DFT results

the gas-phase reaction GaI2 → GaI + I was studied in PBE0-D3(BJ) (remark: not checked against measurements), where its bond dissociation enthalpy at 298 K equals 112.2 kJ/mol and its reaction entropy at 298 K and 1 bar equals 102 J/(mol K).

An O atom (neighbours Zn at 1.98 Å (which has 4 O), In at 2.09 Å (6 O), In at 2.14 Å (4 O), In at 2.58 Å (5 O); 3.72 Å from the defect) at an O vacancy holding two H (charge 0; as two H on metals; the missing O was bonded to 4 In and 1 Zn; nearest metals Zn at 1.7 Å, In at 2.4 Å, In at 2.6 Å, In at 2.7 Å and In at 2.7 Å) in a-InZnO (In:Zn = 5:1) was studied in r²SCAN (remark: such values missed their lab check; a learned potential made the glass; the sign means little, as η is near 1), where its quadrupole coupling C_Q of ¹⁷O equals 3.50 MHz and its field-gradient asymmetry η equals 0.99.